First-principles data

* Ti$_5$VPb$_2$O (space group Cm, no. 8): SCAN (remark: doubtful: it includes the strain energy of another functional's geometry) Ti$_6$Pb$_2$O–V$_6$Pb$_2$O mixing energy (P-3m1 endmembers as reference) -5.688 meV atom⁻¹